Simulation summary

When TiRuPtZn (#216) is calculated with r²SCAN, the formation energy is -0.7 eV per atom.